Compound & Space group & System & Method & Surface energy [J/m2] \\
\hline
Ca2Ir(331) surface & No. 225 & - & GGA-PBE & 0.67 \\
VS(100) surface & No. 59 & - & r²SCAN+rVV10 & 1.48 \\
Ti2IrAu2(001) surface & No. 139 & - & r²SCAN+rVV10 & 1.19 \\
YbCuSb & P63/mmc & (10-11) surface & r2SCAN meta-GGA & 0.98 \\